Computed values

Task: estimate the r²SCAN result for the (111) surface plane of FeSi2 (iron disilicide) (P4/mmm, tetragonal).
Answer: surface energy 1.94 J/m²

Q: What does r²SCAN give for the (10-12) HfVN2 surface (P6_3/mmc, hexagonal)?
A: The surface energy is 1.36 J/m².

Q: What does r²SCAN+rVV10 give for the (001) surface of KHo2CuSe4 (Cmcm)?
A: The surface energy is 0.62 J/m².

Task: estimate the r²SCAN+rVV10 result for the (112) surface of BaGaBi2 (I4/mmm).
Answer: surface energy 0.52 J/m²

Q: What does r²SCAN+rVV10 give for the (100) surface of Ag2ZnSnTe4 (I-4) (remark: perhaps lowered by a distortion)?
A: The surface energy is 0.53 J/m².

Q: What does r²SCAN+rVV10 give for the (110) Y4CN surface (Imma, orthorhombic)?
A: The surface energy is 1.11 J/m².

Task: estimate the r²SCAN result for the (11-20) LaNiIn surface (P-62m, hexagonal) (no spin).
Answer: surface energy 1.08 J/m²

Task: estimate the r²SCAN+rVV10 result for the (221) surface of FeAl3 (P42/mnm) (no spin) (remark: may be polar).
Answer: surface energy 2.18 J/m²

Q: What does r²SCAN give for the (010) MoIr2 surface (Pnma, orthorhombic)?
A: The surface energy is 2.89 J/m².

Task: estimate the r²SCAN result for the (100) Mn11Sb8 surface (Pnma, orthorhombic) (remark: perhaps lowered by a distortion).
Answer: surface energy 0.54 J/m²

Task: estimate the r²SCAN result for the (102) chalcopyrite-type zinc silicon diphosphide surface.
Answer: surface energy 1.01 J/m²

Task: estimate the r²SCAN+U+rVV10 result for the (011) surface of alpha-Cu3V2O8 (P-1).
Answer: surface energy 0.86 J/m²

Q: What does r²SCAN give for the (20-1) TlFeSe2 surface (C2/m, monoclinic)?
A: The surface energy is 0.11 J/m².

Task: estimate the r²SCAN+rVV10 result for the (112) ordered Mg0.5Cd0.5Se surface (P-4m2, tetragonal).
Answer: surface energy 0.56 J/m²

Task: estimate the r²SCAN result for the (1-10) La17Sn6VO36 surface (P1, triclinic).
Answer: surface energy 0.76 J/m²

Task: estimate the r²SCAN result for the (10-11) SmIr3B2 surface (P6/mmm, hexagonal).
Answer: surface energy 1.83 J/m²

Q: What does r²SCAN+rVV10 give for the (10-10) ScCd3 surface (P6_3/mmc, hexagonal)?
A: The surface energy is 1.01 J/m².

Q: What does r²SCAN give for the (31-1) surface of Mg8In7WF40 (C2) (remark: may be polar)?
A: The surface energy is 0.56 J/m².

Q: What does r²SCAN give for the (111) surface of Sc2OsZn (Fm-3m)?
A: The surface energy is 1.63 J/m².

Q: What does r²SCAN give for the (10-11) LaGdO2 surface (R-3m, rhombohedral)?
A: The surface energy is 1.08 J/m².

Q: What does r²SCAN give for the (010) HfW15B16 surface (C2, monoclinic)?
A: The surface energy is 2.66 J/m².

Q: What does r²SCAN give for the (110) CaCu6In6 surface (Immm, orthorhombic)?
A: The surface energy is 0.90 J/m².

Q: What does r²SCAN give for the (100) orthorhombic MnCoSi surface (Pnma, orthorhombic)?
A: The surface energy is 2.19 J/m².

Task: estimate the r²SCAN result for the (20-1) surface of Sc16Co24NiIr7 (C2/m).
Answer: surface energy 1.95 J/m²

Task: estimate the r²SCAN result for the (210) Zr3P surface (P4_2/n, tetragonal).
Answer: surface energy 1.93 J/m²

Q: What does r²SCAN give for the (112) surface of Ti2Mo3Si3 (I4/m)?
A: The surface energy is 2.37 J/m².

Task: estimate the r²SCAN result for the (101) CaNi4Sn2 surface (I4/mcm, tetragonal) (no spin).
Answer: surface energy 1.35 J/m²

Task: estimate the r²SCAN result for the (013) SrAu2P4 surface (Fddd, orthorhombic).
Answer: surface energy 0.59 J/m²

Q: What does r²SCAN give for the (001) Ba2InGaO5 surface (Imma, orthorhombic)?
A: The surface energy is 1.14 J/m².

Task: estimate the r²SCAN result for the (111) Mg4Ag3Sn surface (Im-3m, cubic).
Answer: surface energy 0.82 J/m²

Q: What does r²SCAN give for the (21-30) PdTl surface (P6_3/mmc, hexagonal)?
A: The surface energy is 0.70 J/m².

Task: estimate the r²SCAN result for the (0001) YPt2In surface (P6_3/mmc, hexagonal).
Answer: surface energy 1.32 J/m²